Formula & Space group & Functional & Result \\
\hline
In2GaF8 & C2/m, monoclinic & r2SCAN & electrons per atom (filled shells, In 5s) 0.7; band centre from the Fermi level (filled shells, In 5s) -6.22 eV; electrons per atom (filled shells, In 5p) 0.6; band centre from the Fermi level (filled shells, In 5p) -7.99 eV; electrons per atom (filled shells, Ga 4s) 0.5; band centre from the Fermi level (filled shells, Ga 4s) -10.42 eV \\
CaRu2GeN & Cmcm, orthorhombic & r2SCAN & electrons per atom (filled shells, N 2p) 4.0; band centre from the Fermi level (filled shells, N 2p) -5.57 eV \\
PdV2S4 & P-1, triclinic & r2SCAN & electrons per atom (filled shells, Pd 4d) 8.9; band centre from the valence band top (filled shells, Pd 4d) -2.94 eV; electrons per atom (filled shells, V 3d) 3.7; band centre from the valence band top (filled shells, V 3d) -2.15 eV; electrons per atom (filled shells, S 3p) 4.6; band centre from the valence band top (filled shells, S 3p) -3.70 eV \\
MnGeSe3 & P2_1/m, monoclinic & r²SCAN+rVV10 & electrons per atom (filled shells, Mn 3d) 5.3; band centre from the Fermi level (filled shells, Mn 3d) -3.52 eV; electrons per atom (filled shells, Ge 4s) 1.7; band centre from the Fermi level (filled shells, Ge 4s) -7.71 eV; electrons per atom (filled shells, Ge 4p) 2.1; electrons per atom (filled shells, Se 4p) 4.5 \\
FePtSnO6 & P4_2nm, tetragonal & r²SCAN+U & electrons per atom (filled shells, Sn 5p) 0.8; band centre from the Fermi level (filled shells, Sn 5p) -4.68 eV; electrons per atom (filled shells, O 2p) 5.0; band centre from the Fermi level (filled shells, O 2p) -3.31 eV \\
Hg3(PO4)Cl & P2_13, cubic & r2SCAN & electrons per atom (filled shells, Cl 3p) 5.7; band centre from the valence band top (filled shells, Cl 3p) -1.46 eV \\
ScPd6In5 & Cmmm, orthorhombic & r2SCAN & electrons per atom (filled shells, Sc 3d) 1.7; band centre from the Fermi level (filled shells, Sc 3d) -2.71 eV; electrons per atom (filled shells, Pd 4d) 9.4; band centre from the Fermi level (filled shells, Pd 4d) -3.39 eV; electrons per atom (filled shells, In 5s) 1.0; band centre from the Fermi level (filled shells, In 5s) -6.67 eV \\
HfZr3As2P2 & P3m1, trigonal & r2SCAN & electrons per atom (filled shells, Hf 5d) 3.1; electrons per atom (filled shells, Zr 4d) 3.1; band centre from the Fermi level (filled shells, Zr 4d) -3.10 eV; electrons per atom (filled shells, As 4s) 1.5; band centre from the Fermi level (filled shells, As 4s) -11.36 eV; electrons per atom (filled shells, As 4p) 3.8 \\